[r²SCAN+rVV10 shifted to the HSE06 gap] Cs2NaTbBr6 [Fm-3m, No. 225]: lowest photon energy with direct absorption coefficient α_dir ≥ 10 μm⁻¹ = 5.82 eV, coefficient of direct absorption for 589 nm light = 0.00 per μm, ideal solar cell efficiency for a 0.5 μm thick absorber with direct absorption only = 0.0 %
[r²SCAN shifted to the HSE06 gap] Rb2ThTeO6 [Fm-3m, No. 225]: lowest photon energy with direct absorption coefficient α_dir ≥ 10 μm⁻¹ = 5.67 eV, coefficient of direct absorption for 589 nm light = 0.00 per μm, ideal solar cell efficiency for a 0.5 μm thick absorber with direct absorption only = 0.0 %
[r²SCAN shifted to the HSE06 gap] Gd3Bi5O12 [I-43m, No. 217]: lowest photon energy with direct absorption coefficient α_dir ≥ 10 μm⁻¹ = 4.02 eV, coefficient of direct absorption for 589 nm light = 0.00 per μm, ideal solar cell efficiency for a 0.5 μm thick absorber with direct absorption only = 0.1 %
[r²SCAN+rVV10 shifted to the HSE06 gap] Fr2LiAcBr6 [Fm-3m]: lowest photon energy with direct absorption coefficient α_dir ≥ 10 μm⁻¹ = 6.02 eV, coefficient of direct absorption for 589 nm light = 0.00 per μm, ideal solar cell efficiency for a 0.5 μm thick absorber with direct absorption only = 0.0 %
[r²SCAN+rVV10 shifted to the HSE06 gap] Na6SrCl8 [Fm-3m, No. 225]: lowest photon energy with direct absorption coefficient α_dir ≥ 10 μm⁻¹ = 7.31 eV, coefficient of direct absorption for 589 nm light = 0.00 per μm, ideal solar cell efficiency for a 0.5 μm thick absorber with direct absorption only = 0.0 %
[r²SCAN shifted to the HSE06 gap] Sr2ZnWO6 [Fm-3m]: lowest photon energy with direct absorption coefficient α_dir ≥ 10 μm⁻¹ = 4.69 eV, coefficient of direct absorption for 589 nm light = 0.00 per μm, ideal solar cell efficiency for a 0.5 μm thick absorber with direct absorption only = 0.0 %
[r²SCAN shifted to the HSE06 gap] Ag2HfTeO6 [Fm-3m]: lowest photon energy with direct absorption coefficient α_dir ≥ 10 μm⁻¹ = 5.07 eV, coefficient of direct absorption for 589 nm light = 0.00 per μm, ideal solar cell efficiency for a 0.5 μm thick absorber with direct absorption only = 0.0 %
[r²SCAN shifted to the HSE06 gap] Ca2VH6 [Fm-3m, No. 225]: lowest photon energy with direct absorption coefficient α_dir ≥ 10 μm⁻¹ = 3.45 eV, coefficient of direct absorption for 589 nm light = 0.00 per μm, ideal solar cell efficiency for a 0.5 μm thick absorber with direct absorption only = 2.3 %
[r²SCAN shifted to the HSE06 gap] K6O(SO4)2 [Fm-3m, No. 225]: lowest photon energy with direct absorption coefficient α_dir ≥ 10 μm⁻¹ = 4.54 eV, coefficient of direct absorption for 589 nm light = 0.00 per μm, ideal solar cell efficiency for a 0.5 μm thick absorber with direct absorption only = 0.2 %
[r²SCAN+rVV10 shifted to the HSE06 gap] CsI2 [I4/mmm, No. 139]: lowest photon energy with direct absorption coefficient α_dir ≥ 10 μm⁻¹ = 2.14 eV, coefficient of direct absorption for 589 nm light = 0.00 per μm, ideal solar cell efficiency for a 0.5 μm thick absorber with direct absorption only = 19.4 %
[r²SCAN+rVV10 shifted to the HSE06 gap] CsCl-type caesium bromide [Pm-3m, No. 221]: lowest photon energy with direct absorption coefficient α_dir ≥ 10 μm⁻¹ = 6.18 eV, coefficient of direct absorption for 589 nm light = 0.00 per μm, ideal solar cell efficiency for a 0.5 μm thick absorber with direct absorption only = 0.0 %
[r²SCAN shifted to the HSE06 gap] cubic Rb2KYF6: lowest photon energy with direct absorption coefficient α_dir ≥ 10 μm⁻¹ = 9.34 eV, coefficient of direct absorption for 589 nm light = 0.00 per μm, ideal solar cell efficiency for a 0.5 μm thick absorber with direct absorption only = 0.0 %
[r²SCAN shifted to the HSE06 gap] double perovskite Ba2MgUO6: lowest photon energy with direct absorption coefficient α_dir ≥ 10 μm⁻¹ = 4.83 eV, coefficient of direct absorption for 589 nm light = 0.00 per μm, ideal solar cell efficiency for a 0.5 μm thick absorber with direct absorption only = 0.0 %
[r²SCAN shifted to the HSE06 gap] sodalite-type Cd4Al6O12Te: lowest photon energy with direct absorption coefficient α_dir ≥ 10 μm⁻¹ = 4.54 eV, coefficient of direct absorption for 589 nm light = 0.00 per μm, ideal solar cell efficiency for a 0.5 μm thick absorber with direct absorption only = 0.1 %
[r²SCAN+U shifted to the HSE06 gap] CsUCl4 [C2/c, No. 15]: lowest photon energy with direct absorption coefficient α_dir ≥ 10 μm⁻¹ = 0.87 eV, ideal solar cell efficiency for a 0.5 μm thick absorber with direct absorption only = 25.5 %
[r²SCAN shifted to the HSE06 gap] Pt2Ga2O7 [Fd-3m]: lowest photon energy with direct absorption coefficient α_dir ≥ 10 μm⁻¹ = 4.65 eV, coefficient of direct absorption for 589 nm light = 0.00 per μm, ideal solar cell efficiency for a 0.5 μm thick absorber with direct absorption only = 0.0 %
[r²SCAN+U shifted to the HSE06 gap] cubic ferric fluoride [Pm-3m, No. 221]: lowest photon energy with direct absorption coefficient α_dir ≥ 10 μm⁻¹ = 5.65 eV, coefficient of direct absorption for 589 nm light = 0.00 per μm, ideal solar cell efficiency for a 0.5 μm thick absorber with direct absorption only = 0.0 %
[r²SCAN shifted to the HSE06 gap] Cs2RbBiF6 [Fm-3m, No. 225]: lowest photon energy with direct absorption coefficient α_dir ≥ 10 μm⁻¹ = 6.30 eV, coefficient of direct absorption for 589 nm light = 0.00 per μm, ideal solar cell efficiency for a 0.5 μm thick absorber with direct absorption only = 0.0 %
[r²SCAN shifted to the HSE06 gap] Cs2HgCdF6 [Fm-3m, No. 225]: lowest photon energy with direct absorption coefficient α_dir ≥ 10 μm⁻¹ = 5.83 eV, coefficient of direct absorption for 589 nm light = 0.00 per μm, ideal solar cell efficiency for a 0.5 μm thick absorber with direct absorption only = 0.0 %
[r²SCAN shifted to the HSE06 gap] Li5OsO6 [C2/m]: lowest photon energy with direct absorption coefficient α_dir ≥ 10 μm⁻¹ = 1.47 eV, ideal solar cell efficiency for a 0.5 μm thick absorber with direct absorption only = 26.6 %
[r²SCAN+rVV10 shifted to the HSE06 gap] Cs2RbIrBr6 [Fm-3m]: lowest photon energy with direct absorption coefficient α_dir ≥ 10 μm⁻¹ = 4.88 eV, coefficient of direct absorption for 589 nm light = 0.00 per μm, ideal solar cell efficiency for a 0.5 μm thick absorber with direct absorption only = 0.7 %
[r²SCAN shifted to the HSE06 gap with spin–orbit coupling] K4MgU3O12 [Im-3m]: lowest photon energy with direct absorption coefficient α_dir ≥ 10 μm⁻¹ = 4.31 eV, coefficient of direct absorption for 589 nm light = 0.00 per μm, ideal solar cell efficiency for a 0.5 μm thick absorber with direct absorption only = 0.8 %
[r²SCAN shifted to the HSE06 gap] RbPaO3 [Pm-3m, No. 221]: lowest photon energy with direct absorption coefficient α_dir ≥ 10 μm⁻¹ = 5.77 eV, coefficient of direct absorption for 589 nm light = 0.00 per μm, ideal solar cell efficiency for a 0.5 μm thick absorber with direct absorption only = 0.0 %
[r²SCAN+U shifted to the HSE06 gap] cubic Rb2KCrF6: lowest photon energy with direct absorption coefficient α_dir ≥ 10 μm⁻¹ = 8.87 eV, coefficient of direct absorption for 589 nm light = 0.00 per μm, ideal solar cell efficiency for a 0.5 μm thick absorber with direct absorption only = 0.0 %
[r²SCAN shifted to the HSE06 gap] double perovskite barium erbium niobate: lowest photon energy with direct absorption coefficient α_dir ≥ 10 μm⁻¹ = 4.93 eV, coefficient of direct absorption for 589 nm light = 0.00 per μm, ideal solar cell efficiency for a 0.5 μm thick absorber with direct absorption only = 0.0 %
[r²SCAN+rVV10 shifted to the HSE06 gap] Fr2TlScCl6 [Fm-3m, No. 225]: lowest photon energy with direct absorption coefficient α_dir ≥ 10 μm⁻¹ = 5.50 eV, coefficient of direct absorption for 589 nm light = 0.00 per μm, ideal solar cell efficiency for a 0.5 μm thick absorber with direct absorption only = 0.0 %
[r²SCAN shifted to the HSE06 gap with spin–orbit coupling] CsRb3I4 [Pm-3m]: lowest photon energy with direct absorption coefficient α_dir ≥ 10 μm⁻¹ = 5.44 eV, coefficient of direct absorption for 589 nm light = 0.00 per μm, ideal solar cell efficiency for a 0.5 μm thick absorber with direct absorption only = 0.0 %
[r²SCAN+U shifted to the HSE06 gap] Sr2FeSbO6 [Fm-3m, No. 225]: lowest photon energy with direct absorption coefficient α_dir ≥ 10 μm⁻¹ = 4.17 eV, coefficient of direct absorption for 589 nm light = 0.00 per μm, ideal solar cell efficiency for a 0.5 μm thick absorber with direct absorption only = 0.2 %
[r²SCAN+U+rVV10 shifted to the HSE06 gap] Cs2KCrCl6 [Fm-3m]: lowest photon energy with direct absorption coefficient α_dir ≥ 10 μm⁻¹ = 4.78 eV, coefficient of direct absorption for 589 nm light = 0.00 per μm, ideal solar cell efficiency for a 0.5 μm thick absorber with direct absorption only = 0.0 %
[r²SCAN shifted to the HSE06 gap] CuF3 (copper trifluoride) [Im-3, No. 204]: lowest photon energy with direct absorption coefficient α_dir ≥ 10 μm⁻¹ = 3.82 eV, coefficient of direct absorption for 589 nm light = 0.00 per μm, ideal solar cell efficiency for a 0.5 μm thick absorber with direct absorption only = 0.3 %
[r²SCAN shifted to the HSE06 gap with spin–orbit coupling] Fr2NaSbF6 [Fm-3m, No. 225]: lowest photon energy with direct absorption coefficient α_dir ≥ 10 μm⁻¹ = 5.51 eV, coefficient of direct absorption for 589 nm light = 0.00 per μm, ideal solar cell efficiency for a 0.5 μm thick absorber with direct absorption only = 0.0 %
[r²SCAN shifted to the HSE06 gap] AgPtF6 [C2/m]: lowest photon energy with direct absorption coefficient α_dir ≥ 10 μm⁻¹ = 1.58 eV, ideal solar cell efficiency for a 0.5 μm thick absorber with direct absorption only = 31.2 %